Task: estimate the PBEsol result for CrB-type ScSi (space group Cmcm).
Answer: density of states within about 0.2 eV of the Fermi level 0.524 states/eV per atom and mean Fermi velocity 4.274 10⁵ m/s

Q: What does PBEsol give for Hf4WCN4 (space group I4mm)?
A: The density of states within about 0.2 eV of the Fermi level is 0.324 states/eV per atom.

Q: What does PBEsol give for orthorhombic Zr$_{2}$Ag (space group Cmmm, orthorhombic)?
A: The density of states within about 0.2 eV of the Fermi level is 1.465 states/eV per atom, the shear modulus (Hill average) is 26.91 GPa, the Young's modulus (Hill average) is 74.65 GPa, the Poisson's ratio (Hill average) is 0.387, the longitudinal speed of sound in a polycrystal is 4.269 km/s and the transverse speed of sound in a polycrystal is 1.831 km/s.

Q: What does TM give for cubic perovskite LaCuO$_{3}$?
A: The density of states within about 0.2 eV of the Fermi level is 0.227 states/eV per atom.

Q: What does LDA give for CdIn2HfO6 (space group P-6m2)?
A: The density of states within about 0.2 eV of the Fermi level is 0.113 states/eV per atom.

Q: What does PBEsol give for rhombohedral MoTe$_{2}$F (space group R$\bar{3}$m, rhombohedral) (lattice fixed to that of CrTe$_{2}$F)?
A: The density of states within about 0.2 eV of the Fermi level is 0.788 states/eV per atom, the mean Fermi velocity is 3.197 10⁵ m/s, the spin polarisation near the Fermi level is -9.32 % and the largest spin moment on one atom is 0.919 μB.

Task: estimate the LDA result for tetragonal chromium monoboride.
Answer: density of states within about 0.2 eV of the Fermi level 0.536 states/eV per atom

Task: estimate the PBEsol result for orthorhombic palladium monogermanide (-2.4% (001) biaxial strain).
Answer: density of states within about 0.2 eV of the Fermi level 0.272 states/eV per atom, energy relative to the unstrained cell 11.74 meV/atom and mean in-plane stress, positive in tension -4.902 GPa

Task: estimate the WC result for tetragonal dichromium boride (space group I4/mcm, tetragonal) (+1% (001) biaxial strain).
Answer: density of states within about 0.2 eV of the Fermi level 0.921 states/eV per atom

Q: What does r2SCAN give for orthorhombic Ru$_{4}$CoNi$_{3}$ (space group Imm2, orthorhombic)?
A: The density of states within about 0.2 eV of the Fermi level is 1.048 states/eV per atom, the spin polarisation near the Fermi level is 8.52 %, the shear modulus (Hill average) is 108.8 GPa, the Young's modulus (Hill average) is 287.6 GPa, the largest spin moment on one atom is 1.782 μB and the Poisson's ratio (Hill average) is 0.322.

Task: estimate the PBEsol result for hexagonal HfZrB$_{4}$ (space group P6/mmm, hexagonal).
Answer: density of states within about 0.2 eV of the Fermi level 0.102 states/eV per atom

Q: What does PBEsol give for In4SeS (space group Amm2) (+1.5% biaxial strain in the (001) plane)?
A: The density of states within about 0.2 eV of the Fermi level is 0.248 states/eV per atom, the energy relative to the unstrained cell is 1.642 meV/atom and the mean in-plane stress, positive in tension is 0.777 GPa.

Task: estimate the LDA result for monoclinic ZrTiTe$_{4}$ (space group P2/m, monoclinic) (under uniaxial strain of +1% in the [001] direction).
Answer: density of states within about 0.2 eV of the Fermi level 0.383 states/eV per atom, energy relative to the unstrained cell 0.718 meV/atom and uniaxial stress, positive in tension 0.823 GPa

Q: What does HISS give for trigonal LiHf$_{2}$Cl$_{6}$ (space group P$\bar{3}$1m, trigonal) (at 2 GPa)?
A: The density of states within about 0.2 eV of the Fermi level is 0.524 states/eV per atom.

Q: What does vdW-DF give for hexagonal palladium silicide (space group P6$_{3}$/mmc, hexagonal)?
A: The density of states within about 0.2 eV of the Fermi level is 0.435 states/eV per atom.

Q: What does PBEsol give for tetragonal Mo$_{4}$Ru$_{5}$Al (space group P4/mmm, tetragonal) (shear strain of +2.25% between the [100] and [001] directions)?
A: The density of states within about 0.2 eV of the Fermi level is 0.948 states/eV per atom, the energy relative to the unstrained cell is 3.500 meV/atom and the shear stress is 3.544 GPa.